| Compound | Symmetry | Case | Functional | Result |
|---|---|---|---|---|
| Cu₅PtNi₅W | Cm | P = 5 GPa | r²SCAN | largest Pt–ligand distance in the first coordination shell 2.617 angstrom; volume change -2.250 % |
| Ga₄AuAgPt₂ | Pm | (010) plane strained biaxially by -1% | r²SCAN | largest Pt–ligand distance in the first coordination shell 2.594 angstrom; ε_⊥ (normal to the (010) plane) 1.485 % |
| Cu₄Ag₃Pt | Pmm2 | (010) plane strained biaxially by +0.75% | r²SCAN | largest Pt–ligand distance in the first coordination shell 2.839 angstrom; ε_⊥ (normal to the (010) plane) -0.981 % |
| Pt₃Ti₂ | Cmcm | uniaxial strain ε = +1.6% along [001] | r²SCAN | largest Pt–ligand distance in the first coordination shell 3.120 angstrom; mean transverse normal strain -0.427 % |
| Ni₄Pt₇ | P1̄ | (010) plane strained biaxially by -1% | PBEsol | largest Pt–ligand distance in the first coordination shell 2.777 angstrom; ε_⊥ (normal to the (010) plane) 1.091 % |
| PtNiCo₂W₂Ti₂ | Cmmm | (001) plane strained biaxially by +1% | r²SCAN | largest Pt–ligand distance in the first coordination shell 2.799 angstrom; ε_⊥ (normal to the (001) plane) -1.344 % |
| Zr4Pt2NiPd | Pm | +1.6% biaxial strain in the (001) plane | r²SCAN | largest Pt–ligand distance in the first coordination shell 2.967 angstrom; ε_⊥ (normal to the (001) plane) -2.374 % |
| Nb₂PtS₆ | C2/m | P = 4.5 GPa | r²SCAN+D3(BJ) | largest Pt–ligand distance in the first coordination shell 2.322 angstrom; volume change -7.756 % |
| Au₂PtLa | C2/c | P = 3 GPa | r²SCAN | largest Pt–ligand distance in the first coordination shell 3.084 angstrom; volume change -2.465 % |
| PtHf₃S₂Se₆ | P2/m | uniaxial strain ε = -1% along [010] | HSE06+D3 | largest Pt–ligand distance in the first coordination shell 2.555 angstrom; mean transverse normal strain 0.178 % |
| SnPtO4 | Cmmm | -1.5% biaxial strain in the (100) plane | r²SCAN | largest Pt–ligand distance in the first coordination shell 1.993 angstrom; ε_⊥ (normal to the (100) plane) 0.532 % |
| Al₆TiNi₃Pt₂ | Amm2 | - | r²SCAN | largest Pt–ligand distance in the first coordination shell 3.321 angstrom |
| Ni₈Pt₃Fe | P2/m | (100) plane strained biaxially by +1.5% | PBEsol | largest Pt–ligand distance in the first coordination shell 2.590 angstrom; ε_⊥ (normal to the (100) plane) -1.449 % |